Computed values

a-InGaZnO4 (cooling rate 3 K/ps), O atom (bonded to 2 In and 1 Zn; 3.36 Å from the defect) at an O vacancy (charge +2; the missing O was bonded to 1 In and 2 Ga; nearest metals Ga at 2.4 Å, Zn at 2.7 Å, Ga at 2.7 Å, In at 2.8 Å and Zn at 2.8 Å); HSE06 on r2SCAN geometries (remark: such values missed their lab check; a learned potential made the glass); quadrupole coupling C_Q of ¹⁷O: 5.21 MHz